DFT results

When N,H-codoped polar orthorhombic ZrO2 (Pca2_1) with N on 1.56% and H on 1.56% of the anion sites (Zr32O62NH supercell, zero stress) is calculated with r2SCAN+rVV10, the effective coordination number of hydrogen is 2.8 and the average length of bonds to H is 2.182 angstrom.